Calculated properties

| Crystal | Space group | Method | Result |
|---|---|---|---|
| Hf2TiAgN | No. 123 | r²SCAN | field gradient Vzz (Hf) -27.8 ×10²¹ V/m²; field gradient's asymmetry (Hf) 0.02; quadrupole coupling size (Hf) 2266 MHz; highest NQR line (Hf) 486 MHz; field gradient Vzz (Ti) -8.24 ×10²¹ V/m²; field gradient's asymmetry (Ti) 0.02 |
| hcp lithium | No. 194 | r²SCAN | interband ε2 (0.5 eV) 0.02; interband ε2 (0.75 eV) 0.05; interband ε2 (1 eV) 1.6; interband ε2 (1.25 eV) 6.6; interband ε2 (1.5 eV) 3.3; interband ε2 (2 eV) 1.1 |
| Y2TeSe2 | Immm | r²SCAN+rVV10 shifted to the HSE06 gap | refractive index at 589 nm (along a) 3.02; refractive index at 589 nm (along b) 2.73; refractive index at 589 nm (along c) 2.91 |
| YSc2In3 | No. 123 | r²SCAN | net moment 0.0 μB per atom |
| Cu2MgAlS4 | No. 121 | r²SCAN | field gradient Vzz (S) -4.47 ×10²¹ V/m²; field gradient's asymmetry (S) 0.16; quadrupole coupling size (S) 7.50 MHz; highest NQR line (S) 3.77 MHz |
| SrRuSn3 | No. 107 | r²SCAN | unscreened plasma energy of free electrons 3.66 eV; least unscreened plasma energy over polarisations 3.55 eV; lowest plasmon 13.40 eV; plasmonic quality −ε1/ε2 at 633 nm 0.14; sunlight absorbed by an opaque piece 44 %; daylight through a 10 nm film 30 % |
| Ti6RuTe2 | No. 189 | r²SCAN | wavelength (dip in reflectance) 520 nm; reflectance (dip in reflectance) 51 % |
| CaTi2WO8 | No. 12 | HSE06 | calculated band gap 3.4 eV |
| Sr2Cu3AgGe4 | No. 115 | r²SCAN | states at the Fermi level per eV per atom of its element (Sr 4d) 0.34; states at the Fermi level per eV per atom of its element (Cu 3d) 0.14; states at the Fermi level per eV per atom of its element (Ag 4d) 0.11; states at the Fermi level per eV per atom of its element (Ge 4s) 0.056; states at the Fermi level per eV per atom of its element (Ge 4p) 0.53 |
| Ca3MgAu2 | Immm | r²SCAN | bulk modulus 43 GPa |
| Sc3SeI4Br3 | No. 156 | r²SCAN+rVV10 | calculated least direct gap with spin-orbit coupling 1.74 eV |
| Fe2CoPt2 | No. 12 | r²SCAN | states at the Fermi level per eV per atom of its element (Fe 3d) 0.63; states at the Fermi level per eV per atom of its element (Co 3d) 0.44; states at the Fermi level per eV per atom of its element (Pt 5d) 0.25 |
| La4NiIn12 | No. 229 | r²SCAN | mean Bader charge (La) 1.26 e; mean Bader charge (Ni) -0.46 e; mean Bader charge (In) -0.38 e |
| Ta2CuAu | No. 25 | r²SCAN | interband ε2 (3 eV) 23; interband ε2 (5 eV) 9.8 |
| Sn3SbSe2 | Pnma | r²SCAN+rVV10 | plasma frequency 3.48 eV; rms Fermi velocity 5.90 ×10⁵ m/s; resistivity times mean free path 26.5 ×10⁻¹⁶ Ω m²; lowest plasma frequency 2.61 eV; highest plasma frequency 4.20 eV; resistivity times mean free path along best axis 20.6 ×10⁻¹⁶ Ω m² |
| Ni2CoTeO6 | No. 146 | r²SCAN+U shifted to the HSE06 gap | refractive index at 589 nm (across c) 2.12; refractive index at 589 nm (along c) 2.11 |
| SrSc2S4 | No. 63 | r²SCAN shifted to the HSE06 gap | calculated onset above band gap 0.62 eV; onset of direct absorption at 10 per μm 3.42 eV; direct absorption at 589 nm 0.00 per μm; efficiency of an ideal solar cell 0.5 μm thick by direct absorption 9.6 % |
| Tl2Fe2Cl7 | No. 8 | r²SCAN+U+rVV10 shifted to the HSE06 gap | calculated onset above band gap 0.58 eV; onset of direct absorption at 10 per μm 3.83 eV; direct absorption at 589 nm 0.00 per μm; efficiency of an ideal solar cell 0.5 μm thick by direct absorption 4.3 % |
| Ba8Bi4O17 | No. 8 | r²SCAN | electron mass (at 5° from c) 0.78 m_e; electron mass (along b) 3.3 m_e; electron mass (at 5° from the normal to the bc plane) 7.8 m_e |
| Zn3Al4 | No. 191 | r²SCAN | states at the Fermi level 0.34 per eV per atom |
| BaCu5As3 | No. 63 | r²SCAN | mean Bader charge (Ba) 1.31 e; mean Bader charge (Cu) 0.17 e; mean Bader charge (As) -0.73 e |
| Rb2ZnF6 | Fm-3m | r²SCAN + SOC | orbital moments (spins along c, Zn) 0.023 μB; orbital moments (spins along a, Zn) 0.023 μB |
| VTc2O9 | Cmc21 | r²SCAN+rVV10 | mean Bader charge (V) 2.18 e; mean Bader charge (Tc) 2.63 e; mean Bader charge (O) -0.83 e |
| Na2AsI5 | Cm | r²SCAN+rVV10 | mean Bader charge (Na) 0.87 e; mean Bader charge (As) 0.62 e; mean Bader charge (I) -0.47 e |